{"formula": "reaction Ru(EtCp)2* → Ru(EtCp)* + (EtCp)* on Ru(0001)", "xc": "harmonic transition-state theory on rev-vdW-DF2", "remark": "this method missed its lab check on barriers; the path may rise further; only an estimate, as no saddle converged", "log10(kf/s⁻¹) at 200 °C": -3.3, "log10(kf/s⁻¹) at 300 °C": -0.4, "log10(kf/s⁻¹) at 400 °C": 1.7, "base-10 logarithm of the per-site reverse rate constant in s⁻¹ at 300 °C and unit coverages": -21.1, "log10 of the reactive sticking coefficient at 300 °C": -5.2}
{"formula": "Al(CH3)2Cl2* + Rh(PF3)2* -> Rh(CH3)(PF3)2* + Al(CH3)Cl2* on Al/Rh-terminated RhAl (110)", "xc": "harmonic transition-state theory on r²SCAN+rVV10//rev-vdW-DF2", "remark": "the same calculation in rev-vdW-DF2 missed its lab check on barriers", "log10 of the forward rate constant in s⁻¹ at 200 °C, per site at unit coverages": -4.3, "log10 of the forward rate constant in s⁻¹ at 300 °C, per site at unit coverages": -1.3, "log10 of the forward rate constant in s⁻¹ at 400 °C, per site at unit coverages": 0.7, "base-10 logarithm of the per-site reverse rate constant in s⁻¹ at 300 °C and unit coverages": -0.4}
{"formula": "reaction Mo((CH3)3CN)2(N(CH3)2)2* → Mo((CH3)3CN)(N(CH3)2)2* + (CH3)3CN* on Mo(110) precovered with 9.1 O per nm²", "case": "1.75 nm² cell", "xc": "harmonic transition-state theory on rev-vdW-DF2", "remark": "this method missed its lab check on clean surfaces' barriers; the layer rearranges into a higher form than its reference, and a lower one may exist", "log10(kf/s⁻¹) at 200 °C": 8.7, "log10(kf/s⁻¹) at 300 °C": 9.5, "log10(kf/s⁻¹) at 400 °C": 10.1}
{"formula": "the reaction Hf(HBr)(NH)Br2* → Hf(NH)Br2* + HBr* on Hf/N-terminated HfN(100)", "xc": "harmonic transition-state theory on RPBE//rev-vdW-DF2", "remark": "freeing the products takes more than this barrier; a reactant or product has no intact minimum; further bonds break past the saddle", "log10(kf/s⁻¹) at 200 °C": 12.1, "log10(kf/s⁻¹) at 300 °C": 12.2, "log10(kf/s⁻¹) at 400 °C": 12.3}
{"formula": "the reaction SiF3N(CH3)2* → SiF2N(CH3)2* + F* on Si-terminated NbSi2(10-12)", "xc": "harmonic transition-state theory on rev-vdW-DF2", "remark": "this method missed its lab check on barriers; the saddle has no imaginary mode on a rigid slab; the surface itself rearranges; DFT didn't follow the whole path", "log10(kf/s⁻¹) at 200 °C": 5.4, "log10(kf/s⁻¹) at 300 °C": 6.5, "log10(kf/s⁻¹) at 400 °C": 7.2, "base-10 logarithm of the per-site reverse rate constant in s⁻¹ at 300 °C and unit coverages": 0.4, "log10 of the reactive sticking coefficient at 300 °C": -6.3}
{"formula": "HCO* dissociation to CH* + O* on C/Rh(111) with 4.0 C atoms/nm²", "case": "1.01 nm² cell", "xc": "harmonic transition-state theory on rev-vdW-DF2", "remark": "this method missed its lab check on clean surfaces' barriers; the layer rearranges into a higher form than its reference, and a lower one may exist", "log10(kf/s⁻¹) at 200 °C": -3.2, "log10(kf/s⁻¹) at 300 °C": -0.4, "log10(kf/s⁻¹) at 400 °C": 1.6, "base-10 logarithm of the per-site reverse rate constant in s⁻¹ at 300 °C and unit coverages": -0.4}
{"formula": "HCN* -> CN* + H* on IrSi(011) with Si termination, in the b < a < c setting", "xc": "harmonic transition-state theory on rev-vdW-DF2", "remark": "this method missed its lab check on barriers", "log10(kf/s⁻¹) at 200 °C": 3.7, "log10(kf/s⁻¹) at 300 °C": 5.4, "log10(kf/s⁻¹) at 400 °C": 6.6, "base-10 logarithm of the per-site reverse rate constant in s⁻¹ at 300 °C and unit coverages": 4.9, "log10 of the reactive sticking coefficient at 300 °C": -0.8}
{"formula": "Ni(PF3)2* → Ni(PF3)* + PF3* on Al/Ni-terminated NiAl(110)", "xc": "harmonic transition-state theory on optB88-vdW//rev-vdW-DF2", "remark": "the same calculation in rev-vdW-DF2 missed its lab check on barriers", "log10(kf/s⁻¹) at 200 °C": 6.8, "log10(kf/s⁻¹) at 300 °C": 7.8, "log10(kf/s⁻¹) at 400 °C": 8.5, "base-10 logarithm of the per-site reverse rate constant in s⁻¹ at 300 °C and unit coverages": 10.7}
{"formula": "dissociation step *Al(C2H5)2I → *Al(C2H5)I + *C2H5 on the Al-terminated (001) facet of theta-phase CuAl2", "xc": "harmonic transition-state theory on rev-vdW-DF2", "remark": "this method missed its lab check on barriers", "log10(kf/s⁻¹) at 200 °C": 8.8, "log10(kf/s⁻¹) at 300 °C": 9.4, "log10(kf/s⁻¹) at 400 °C": 9.7, "base-10 logarithm of the per-site reverse rate constant in s⁻¹ at 300 °C and unit coverages": 8.0, "log10 of the reactive sticking coefficient at 300 °C": 0.0}
{"formula": "reaction Ru(dmbd)(CO)* → Ru(dmbd)* + CO* on Al-terminated RuAl(100)", "case": "dmbd: 2,3-dimethylbutadiene", "xc": "harmonic transition-state theory on r²SCAN+rVV10//rev-vdW-DF2", "remark": "the same calculation in rev-vdW-DF2 missed its lab check on barriers", "log10(kf/s⁻¹) at 200 °C": -9.2, "log10(kf/s⁻¹) at 300 °C": -5.3, "log10(kf/s⁻¹) at 400 °C": -2.5, "base-10 logarithm of the per-site reverse rate constant in s⁻¹ at 300 °C and unit coverages": 8.6}
{"formula": "reaction HBr* → Br* + H* on Si-terminated C54-TiSi2(111) precovered with 18.4 Si per nm²", "case": "1.36 nm² cell", "xc": "harmonic transition-state theory on r²SCAN+rVV10//rev-vdW-DF2", "remark": "the same calculation in rev-vdW-DF2 missed its lab check on clean surfaces' barriers; the surface itself rearranges; the layer rearranges into a lower form than its reference; an adsorbed state may be short-lived; the layer is metastable; a lower path, on which other bonds change too, may exist", "log10(kf/s⁻¹) at 200 °C": 7.8, "log10(kf/s⁻¹) at 300 °C": 8.5, "log10(kf/s⁻¹) at 400 °C": 9.1, "base-10 logarithm of the per-site reverse rate constant in s⁻¹ at 300 °C and unit coverages": -7.7}
{"formula": "the reaction CH3CH2C(O)CHCHCHCH* → CH3CHC(O)CHCHCHCH* + H* on Ir(111)", "xc": "harmonic transition-state theory on optB88-vdW//rev-vdW-DF2", "remark": "the same calculation in rev-vdW-DF2 missed its lab check on barriers", "log10(kf/s⁻¹) at 200 °C": 7.1, "log10(kf/s⁻¹) at 300 °C": 8.0, "log10(kf/s⁻¹) at 400 °C": 8.6, "base-10 logarithm of the per-site reverse rate constant in s⁻¹ at 300 °C and unit coverages": 4.9}
{"formula": "the reaction cyclo[CCHCHCHCH]* → CHCHCHCHC* on Ni(111)", "xc": "harmonic transition-state theory on r²SCAN+rVV10//rev-vdW-DF2", "remark": "the same calculation in rev-vdW-DF2 missed its lab check on barriers", "log10(kf/s⁻¹) at 200 °C": 6.7, "log10(kf/s⁻¹) at 300 °C": 7.7, "log10(kf/s⁻¹) at 400 °C": 8.5, "log10(k_rev/s⁻¹) at 300 °C": 4.4}
{"formula": "COOH* → CO* + OH* on Al/Ir-terminated IrAl(110)", "xc": "harmonic transition-state theory on RPBE//rev-vdW-DF2", "log10(kf/s⁻¹) at 200 °C": 4.6, "log10(kf/s⁻¹) at 300 °C": 6.1, "log10(kf/s⁻¹) at 400 °C": 7.1, "base-10 logarithm of the per-site reverse rate constant in s⁻¹ at 300 °C and unit coverages": -2.5}
{"formula": "hydrogen transfer from adsorbed CH2N to the Si-terminated (10-11) surface of hexagonal MoSi2 to form adsorbed HCN", "xc": "harmonic transition-state theory on optB88-vdW//rev-vdW-DF2", "remark": "the same calculation in rev-vdW-DF2 missed its lab check on barriers", "log10(kf/s⁻¹) at 200 °C": 5.4, "log10(kf/s⁻¹) at 300 °C": 6.7, "log10(kf/s⁻¹) at 400 °C": 7.7, "base-10 logarithm of the per-site reverse rate constant in s⁻¹ at 300 °C and unit coverages": 4.4}
{"formula": "Al(CH2CHCH2)Cl2* → AlCl2* + CH2CHCH2* on Al/Co-terminated CoAl(110)", "xc": "harmonic transition-state theory on rev-vdW-DF2", "remark": "this method missed its lab check on barriers; the saddle has no imaginary mode on a rigid slab", "log10(kf/s⁻¹) at 200 °C": 12.5, "log10(kf/s⁻¹) at 300 °C": 12.5, "log10(kf/s⁻¹) at 400 °C": 12.5, "base-10 logarithm of the per-site reverse rate constant in s⁻¹ at 300 °C and unit coverages": 11.0, "log10 of the reactive sticking coefficient at 300 °C": 0.0}
{"formula": "CNH2* → NH2* + C* on Ni/Si-terminated NiSi(111)", "xc": "harmonic transition-state theory on RPBE//rev-vdW-DF2", "log10(kf/s⁻¹) at 200 °C": 6.0, "log10(kf/s⁻¹) at 300 °C": 7.4, "log10(kf/s⁻¹) at 400 °C": 8.4}
{"formula": "*SiF2N(CH3)2 → *N(CH3)2 + *SiF2 on the Si-terminated (110) facet of Mo3Si", "xc": "harmonic transition-state theory on rev-vdW-DF2", "remark": "this method missed its lab check on barriers", "log10(kf/s⁻¹) at 200 °C": 4.4, "log10(kf/s⁻¹) at 300 °C": 6.0, "log10(kf/s⁻¹) at 400 °C": 7.2, "base-10 logarithm of the per-site reverse rate constant in s⁻¹ at 300 °C and unit coverages": 10.8}
{"formula": "the reaction CHCO* → CH* + CO* on Co(0001)", "xc": "harmonic transition-state theory on r²SCAN+rVV10//rev-vdW-DF2", "remark": "the same calculation in rev-vdW-DF2 missed its lab check on barriers", "log10(kf/s⁻¹) at 200 °C": 6.5, "log10(kf/s⁻¹) at 300 °C": 7.7, "log10(kf/s⁻¹) at 400 °C": 8.5, "base-10 logarithm of the per-site reverse rate constant in s⁻¹ at 300 °C and unit coverages": 6.6}
{"formula": "elementary step HCOOH* + I* → HCOO* + HI* on Cu(111)", "xc": "harmonic transition-state theory on r²SCAN+rVV10//rev-vdW-DF2", "remark": "the same calculation in rev-vdW-DF2 missed its lab check on barriers", "log10 of the forward rate constant in s⁻¹ at 200 °C, per site at unit coverages": 0.2, "log10 of the forward rate constant in s⁻¹ at 300 °C, per site at unit coverages": 2.3, "log10 of the forward rate constant in s⁻¹ at 400 °C, per site at unit coverages": 3.8, "base-10 logarithm of the per-site reverse rate constant in s⁻¹ at 300 °C and unit coverages": 12.3}
{"formula": "C–H bond cleavage of C5H6* to C5H5* and H* over Si-terminated NiSi2(111)", "xc": "harmonic transition-state theory on r²SCAN+rVV10//rev-vdW-DF2", "remark": "the same calculation in rev-vdW-DF2 missed its lab check on barriers", "log10(kf/s⁻¹) at 200 °C": 1.7, "log10(kf/s⁻¹) at 300 °C": 3.9, "log10(kf/s⁻¹) at 400 °C": 5.5, "base-10 logarithm of the per-site reverse rate constant in s⁻¹ at 300 °C and unit coverages": 4.3, "log10 of the reactive sticking coefficient at 300 °C": -0.6}
{"formula": "reaction CoCl* → Co* + Cl* on Si-terminated CoSi2(111) precovered with 16.1 Si per nm²", "case": "1.12 nm² cell", "xc": "harmonic transition-state theory on optB88-vdW//rev-vdW-DF2", "remark": "the same calculation in rev-vdW-DF2 missed its lab check on clean surfaces' barriers", "log10(kf/s⁻¹) at 200 °C": 8.2, "log10(kf/s⁻¹) at 300 °C": 9.0, "log10(kf/s⁻¹) at 400 °C": 9.5, "base-10 logarithm of the per-site reverse rate constant in s⁻¹ at 300 °C and unit coverages": 9.6}
{"formula": "SiCl2N(CH3)2* → N(CH3)2* + SiCl2* on Co/Si-terminated CoSi(100)", "xc": "harmonic transition-state theory on RPBE//rev-vdW-DF2", "log10(kf/s⁻¹) at 200 °C": 5.4, "log10(kf/s⁻¹) at 300 °C": 6.9, "log10(kf/s⁻¹) at 400 °C": 7.9, "base-10 logarithm of the per-site reverse rate constant in s⁻¹ at 300 °C and unit coverages": 9.7}